[r²SCAN+rVV10] Sc5ZrN4 in F222, (012) surface: E_surf = 1.90 J m⁻²
[GGA-PBEsol] La2CoCu2 in Cmcm, (131) surface, treated as non-magnetic: E_vac − E_F = 2.87 eV
[r²SCAN] DyPdSb in Pnma (remark: 4f moments left out): net magnetic moment μ = 0.00 μB per atom
[r²SCAN] WMn4Ni8Cd8 in P4/m: area-weighted mean surface energy from the Wulff construction = 0.82 J m⁻², relative area of the most exposed facet family in the Wulff construction = 73 %, Wulff shape flatness = 1, particle elongation (Gibbs–Wulff construction) = 1.99, particle sphericity from the Wulff construction = 0.83, formation energy at a particle size of 5 nm = 0.174 eV/atom
[r²SCAN] MgIn5Nb6O24 in P-1 (remark: the magnetic order is undecided): site magnetic moment (max.) = 0.74 Bohr magnetons, magnetization = 0.03 T, energy advantage of parallel spin alignment over the best alternative arrangement = 0.0 meV per magnetic atom
[HSE] 6H-SrMnO3 in P63/mmc: volume per atom = 11.3 Å^3/atom
[the study of a defect (r²SCAN+rVV10, against HSE06's band edges, with one trapped carrier's self-interaction removed)] CdBe3S4 in I-42m, P_S center: mid-gap defect formation energy in the most favourable chemical-potential limit = 0.96 eV
[optB86b-vdW] Cs2LiAlAs2 in Ibam: calculated bandgap energy = 1.53 eV
[r²SCAN] NiAs-type MgTe in P63/mmc, interstitial H (remark: may include the filling of a band): interstitial hydrogen binding energy = -2.04 eV
[DD-RSH-CAM with spin-orbit coupling] Yb2AlTaO6 in P2_1/c: calculated bandgap energy = 2.61 eV
[r²SCAN] FeAl7Nb8O32 in Pm, (001) surface: E_surf = 0.86 J m⁻²
[r²SCAN] Hf2TiO6 in Pbcn: formation energy per atom = -3.62 eV/atom
[r²SCAN] Hf3Au4Sn4 in Pmn2_1: formation energy per atom = -0.34 eV/atom
[HSE] LiCuAl2S4 in P-4m2: volume per atom = 19.1 Å^3/atom
[r²SCAN] Ti4CuC3 in P63/mmc, no spin: formation energy per atom = -0.75 eV/atom
[r²SCAN] Ag4CrSn3Te8 in R-3m: volume per atom = 26.9 Å^3/atom
[r²SCAN] Ni35IrTe24 in Pm (remark: the magnetic order is undecided): net magnetic moment μ = 0.00 μB per atom
[r²SCAN+rVV10] Li4Bi3SbSe8 in P3m1: net magnetic moment μ = 0.00 μB per atom
[GGA-PBEsol] Sc3V7C8 in I4/m: G = 153 GPa, Young's modulus (Y) = 371 GPa
[HSE] Y2Al25N27 in P3m1: calculated bandgap energy = 0.82 eV
[HSE] CaCu2TiO4 in C2/c: calculated smallest direct gap = 3.10 eV, theoretical density = 4.45 g cm⁻³, formation energy with respect to competing phases = 43 meV per atom
[r²SCAN+rVV10] SrLa2Te4 in I-42d: volume per atom = 33.0 Å^3/atom
[HSE] Mn6Si5 in Ibam: calculated bandgap energy = 0.00 eV
[r²SCAN] Ni3Cu2 in R-3m: theoretical density = 9.28 g cm⁻³, formation energy with respect to competing phases = 20 meV per atom, E_coh = 4.33 eV/atom, total density of states (TDOS) at E_F = 0.67 per eV per atom